At the r²SCAN level, a (100) slab of SrO2 in Immm (10.5 Å film) shows a surface energy γ of 0.90 J/m².
According to r²SCAN, a (110) slab of AgPdZr in I4mm (7.4 Å film) has a vacuum work function of 4.23 eV.
According to r²SCAN, the (11-20) surface of RbK2Bi in P-6m2 (15.4 Å film) has an avg. NN distance rNN of 3.600 Å, a film thickness measured between the outermost atomic centers of 12.87 Å and a minimum nearest-neighbour distance of 3.408 Å.
According to r²SCAN, a (101) slab of Rh4MnHf5 in P4/mmm (9.4 Å film) has an avg. NN distance rNN of 2.638 Å, a film thickness measured between the outermost atomic centers of 8.561 Å and a minimum nearest-neighbour distance of 2.459 Å.
According to r²SCAN, the neutral Si vacancy (VSi) (next to 4 Mo, 5 Si and 1 W) in MoWTaSi6 in I4mm (36-atom cell) has an average outward displacement of the defect's nearest neighbors of -0.016 Å and a maximum host-atom displacement of 0.129 Å.
According to GGA-PBEsol, BiCaSe2Br in C2/m has an effective mass of electrons of 0.27 m_0.
At the HSE06 level, Au substituting for Mn in Heusler MnCo2Si in Fm-3m (1 in 8) shows a N(E) within ~0.4 eV of EF of 0.208 states/eV per atom, a M_tot per cell of 40 μ_B and a maximum spin magnetic moment on a single atom of 3.544 μ_B.
At the HSE06 level, the (11-20) surface of MoRhCo2 in P3m1 (8.0 Å film) shows a N(E) within ~0.2 eV of EF of 0.438 states/eV per atom, a spin polarization near the Fermi level of 12.02 % and a maximum spin magnetic moment on a single atom of 2.254 μ_B.
At the GGA-PBEsol level, the neutral Se vacancy (VSe) (next to 3 Ca, 1 Ge and 2 Sn) in SnCa2GeSe4 in P2/m (32-atom cell, from the pure elements) shows a defect formation energy of 2.88 eV.
At the HISS level, Zr2Ni4GaSb in C2/m shows a N(E) within ~0.4 eV of EF of 0.362 states/eV per atom.
According to GGA-PBEsol, a (11-20) slab of SmNa3Br6 in R-3 (7.4 Å film) has a vacuum work function of 6.06 eV.
According to HSE06, a Cd atom occupying a Mg lattice site (CdMg) in Mg2C3 in C2/m (1 in 24) has a cell parameter a of 4.807 Å, a lattice parameter b of 4.672 Å, a lattice parameter c of 5.027 Å, an average distance from the dopant site to its 6 nearest neighbors of 2.448 Å and a ΔV_atom/V_atom of 0.907 %.